Computed values

TiCl2 (#164) was studied in r²SCAN+U, where its net magnetization equals 0.0 Bohr magnetons per atom.
Within r²SCAN+rVV10, Ba4O(IO6)(OH) (Amm2) is found to have a net magnetization of 0.0 Bohr magnetons per atom.